reaction Sc(MeCp)2* → Sc(cyclo[C(CH2)CHCHCHCH])(MeCp)* + H* on Sc/Si-terminated ScSi(010) (axes c < a < b) / rev-vdW-DF2 (remark: this method puts whole depositions too far uphill) / reaction energy for separately adsorbed reactants and products: 0.09 eV
clean (100)-oriented TiN surface, reaction Ru(EtCp)2 → C14H17Ru* + H* (by C-H scission, on the surface's metal atoms; Ru(EtCp)2 = bis(ethylcyclopentadienyl)ruthenium) at a full inhibitor layer of 1,3-dimethylimidazol-2-ylidene (bound by IMe → C5H7N2* + ½ H2; 3.4 per nm²), less one molecule per cell,, 1.78 nm² cell / r²SCAN+rVV10 (remark: not checked against measurements; other bonds change too) / adsorbed-product state energy with respect to the isolated reactants: 0.14 eV
amorphous SiO2 surface bearing 4.1 OH groups per nm², reaction O-H* + Hf(MeCp)2Me(OMe) → O-Hf(MeCp)2Me* + MeOH (Hf(MeCp)2Me(OMe) = methoxo(methyl)bis(methylcyclopentadienyl)hafnium), 1.45 nm² cell / optB88-vdW//r²SCAN+rVV10 (remark: not checked against measurements; one patch of a glass that a learned potential made; the reference surface relaxed to a lower form; the slab has a lower form) / adsorbed-product state energy with respect to the isolated reactants: -1.46 eV / energy of the separated products relative to the separated reactants: -1.33 eV / desorption energy of the gaseous by-product: 0.12 eV
H-transfer step from adsorbed CH3CHOH to the Rh(111) surface, CH3CHOH* → CH3CHO* + H* / rev-vdW-DF2 (remark: not checked against measurements) / reaction energy for separately adsorbed reactants and products: -0.27 eV
elementary step Rh(CH3C(O)CC(CH3)O)* ⟶ Rh* + CH3C(O)CC(CH3)O* on Al/Rh-terminated RhAl(110) / rev-vdW-DF2 (remark: this method puts whole depositions too far uphill) / reaction energy for separately adsorbed reactants and products: 0.08 eV
reaction CH3CH2CH3* → CH3CH2CH2* + H* on Ru/Si-terminated CsCl-type RuSi(110) / r²SCAN+rVV10//rev-vdW-DF2 (remark: not checked against measurements) / reaction energy for separately adsorbed reactants and products: 0.56 eV
decomposition of MoO2Cl2* into MoOCl2* and O* over the Mo/Si-terminated (110) facet of MoSi2 in its tetragonal phase / r²SCAN+rVV10//rev-vdW-DF2 (remark: this method puts whole depositions too far uphill) / reaction energy for separately adsorbed reactants and products: -0.39 eV
clean Si(001)-(2×1) surface, reaction BH3(g) → BH2* + H* (dissociative adsorption; BH2 goes to the As atom and H to the Si atom) at the two atoms of one dimer (bare Si and bare As), 2.36 nm² cell / RPBE//r²SCAN+rVV10 (remark: not checked against measurements; other bonds change too) / reaction energy with the separated reactants as the zero of energy, to the product: -1.20 eV